LDA on r²SCAN+rVV10 geometries predicts that a free-standing HfO2 slab (parent phase: tetragonal P42/nmc, orientation: (101), cation layers: 5) (hkl in the 3.6 × 3.6 × 5.2 Å cell setting, O → 2 F substitution at a coverage of 2 per 45 Å² on each surface) (remark: not checked against measurements) has an energy of the crystal that it was cut from relative to the bulk monoclinic (P21/c) phase of 114.6 meV per cation.